## transition structure for formation of AlH3 and SiH3F via gas-phase ligand exchange of AlH2F with SiH4, singlet-state reaction
ωB97X-D3(BJ) results
imaginary frequency ν‡ (absolute value): 306 1/cm
Al–Si bond length (additional bond between the reactants): 2.77 Å
MBO of the extra Al–Si bond between the two reactants: 0.20
Hirshfeld partial charge summed over the first reactant's atoms: -0.02 e

## BN in F-43m, Ni on B's site, charge +1, spin 1, about Cs symmetry, nucleus: N with 4 B at 1.55 to 1.57 Å, 3.97 Å from the atom with the most spin, mean of 2 alike
DFT-HSE06 results
p contribution to the site's PAW-sphere spin magnetisation: 0.015 electrons

## amorphous indium gallium oxide with an atomic In:Ga ratio of 1:2, O atom (neighbours Ga at 1.83 Å (which has 4 O), Ga at 1.85 Å (4 O), In at 2.09 Å (6 O); 3.5 Å from the defect) at an O vacancy (charge +2; the missing O was bonded to 1 In and 2 Ga; nearest metals In at 2.4 Å, Ga at 2.5 Å, Ga at 2.6 Å, Ga at 2.8 Å and Ga at 3.2 Å), 1 eV broadening applied, energy calibrant: measured ZnO peak
LAK with a full core hole on r2SCAN geometries results
remark: not checked against measurements; a learned potential made the glass; includes a lasting rearrangement of the glass
oxygen K-edge photoabsorption cross section at peak 1 of 3: 0.96 Mb
oxygen K-edge photoabsorption cross section at peak 2 of 3: 1.09 Mb
O K-edge XANES intensity at the top of peak 3 of 3 (as a cross section): 0.37 Mb

## (111)-oriented bixbyite In2O3 with a bare surface, surface In atom (bonded to 4 O, and to O of the adsorbate; 0.9 Å below the adsorbate-free surface's top heavy atom) beside adsorbed atomic O, surface coverage 0.56 nm⁻²
PBEsol ΔSCF on r2SCAN+rVV10 geometries results
remark: its calibration, in a metal, may not carry over; a bond of the surface opens
BE(In 3d5/2) relative to E_vac of the surface prior to adsorption (single-line experimental calibration): 449.07 eV

## zinc-blende ZnSe in F-43m, (H_i + Al_Zn) complex, charge 0, C3v symmetry, local vibrational mode: the 3rd highest of 3, 2-fold degenerate
PBEsol at r2SCAN's lattice results
harmonic frequency calculated in the 64-atom host supercell with one k-point: 340 1/cm

## tetragonal (P42/nmc) phase of HfO2 doped with Ca on 6.25% of cation sites, with 3.12% of the O sites vacant for charge compensation, Hf30Ca2O62 SQS supercell, one configuration, matched to the polar phase's (001) plane at -2% biaxial strain, own lowest-energy orientation
DFT-PBEsol results
remark: the same calculation in r2SCAN+rVV10 missed its lab check; the tetragonal cell is distorted, and is tetragonal only on average
energy relative to the polar orthorhombic Pca2_1 film: -7.6 meV per formula unit

## Ir(CH2CHCH2)* dissociation to Ir(CH2CCH2)* + H* on N/Ir(111) with 5.8 N atoms/nm², periodic surface cell of 1.03 square nanometres
RPBE//rev-vdW-DF2 results
remark: this method puts whole depositions too far uphill
ΔE of reaction with adsorbates at infinite separation: 0.97 eV

## amorphous Zn2SiO4, reaction Si-O + H2 → Si-H + H-O of one molecule with one Si-O bond, at one 1.6 Å bond picked as typical, with the attacked Si bonded to 4 O, and the leaving O to 1 Si and 2 Zn at angles of 96° and 149° to the bond
r2SCAN+rVV10 results
remark: a learned potential made the glass; other bonds change too; reducing the cations instead may be far more favourable; the attacked bond doesn't fully break
ZPE correction to the TS energy (relative to the gas-phase molecule and the empty glass): 0.10 eV
ZPE correction to ΔE_rxn (relative to the separated gas molecule and glass): 0.25 eV

## aqueous oxidation of the Si-Si bond of SiF3-SiH2PH2 (a cluster model of phosphorus-doped silicon) by H2O2, with 3 extra water molecules treated explicitly, 1 mol L⁻¹ etchant, oxidation via a multistep mechanism
ωB97M-V/C-PCM//B3LYP-D4 results
remark: this method missed its lab check
G_rel of the reactant complex (RC) at 25 °C, with the infinitely separated reactants set to zero: 27.8 kJ mol⁻¹
G(TS1) − G(separated reactants) for Si–O formation at 25 °C: 38.0 kJ mol⁻¹
Gibbs free energy at 25 °C of adduct intermediate Int1 referenced to the infinitely separated reactants: 36.3 kJ mol⁻¹
ΔG(IM2) relative to isolated reactants (adduct, T = 25 °C): 46.1 kJ mol⁻¹
free-energy level of the third transition state relative to the separated reactants, Si-O bond making with Si-Si and O-O scission and H transfer, 25 °C: 66.7 kJ mol⁻¹
free energy of the product complex with respect to the isolated reactants at 25 °C: -514.5 kJ mol⁻¹

## bare (111)-oriented rhodium surface, Br atom (bonded to Si) of intact adsorbed SiBr4, surface coverage 1.01 nm⁻²
r2SCAN ΔSCF on r2SCAN+rVV10 geometries results
remark: its lab check passed, but had no case like this; at best metastable, as a reacted form is lower; a charge-transfer final state, so the main line may lie higher
binding energy of the Br 3d5/2 photoemission line (zero at the Fermi level, calibrated using one measured line): 70.30 eV

## the aqueous cleavage of the Si-Ge bond of SiH3-GeH3 (a cluster model of SiGe) by OH⁻ with N(CH3)4⁺, 3 further explicit waters, etchant at 1 mol/L, its parts already together, associative path
PBE0-D3(BJ)/SMD//B3LYP-D4 results
remark: this method missed its lab check; no saddle was found, so a constrained structure stands in for it; in ωB97M-V/SMD it lies below a neighboring minimum, so is no barrier from that side
G(TS2) − G(separated reactants) for the Si–Ge bond-breaking step at 25 °C: 27.6 kJ mol⁻¹

## monoclinic hafnium(IV) oxide in P2_1/c, Hf-site vanadium, charge 0, spin 1/2, about C1 symmetry, nucleus: V with 7 O at 1.84 to 2.34 Å, part of the defect and with the most spin
PBEsol on HSE06 geometries results
spin-up minus spin-down electron count in the atom's Voronoi cell: 0.974 electrons

## hydroxylated wurtzite ZnO(0001) (5.6 bridging OH/nm²), Zn atom (in HOZn; bonded to O, and to 2 O of the surface) of the adsorbed product of the step O-ZnMe* + H2O → O-Zn(OH)* + CH4 (earlier: ZnMe2 binds at O-H and loses Me as CH4), surface coverage 0.92 nm⁻²
HSE06 ΔSCF on r2SCAN+rVV10 geometries results
remark: not checked against measurements; the slab has an unscreened polarization field; the product may have lower forms
core-level Zn 2p3/2 binding-energy shift (relative to Zn bonded to 2 C in gaseous ZnMe2): -3.41 eV

## Hf0.5Zr0.5O2 in the polar orthorhombic Pca2_1 structure with Al replacing 3.12% and Gd replacing 3.12% of the cations, charge-balanced by vacancies on 1.56% of the O sites, stress-free, single Hf15Zr15AlGdO63 special quasirandom structure, lowest-barrier path found without constraints for polarization reversal in 32 formula units
r2SCAN+rVV10 results
remark: 4f levels left out
V/N_cation at the transition state: 33.46 Å3
theoretical VBM–CBM gap (at the transition state): 4.61 eV

## diffusion of the pair of substitutional Sb and a vacancy on Si sites along the Σ5 (310)[001] symmetric tilt grain boundary in fluorite NiSi2
DFT-r2SCAN results
remark: not checked against measurements
E_seg relative to the same defect in bulk NiSi2 (negative = bound): -0.71 eV

## gaseous Ge(NCO)4, name: tetrakis(isocyanato)germane
binary-encounter-Bethe (BEB) theory on G0W0 levels//ωB97X-D3(BJ) results
remark: not checked against measurements
total electron impact ionisation cross-section at 100 eV: 19.8 Å²
total electron impact ionisation cross-section at 200 eV: 16.9 Å²
total electron impact ionisation cross-section at 500 eV: 10.5 Å²
total electron impact ionisation cross-section at 1000 eV: 6.51 Å²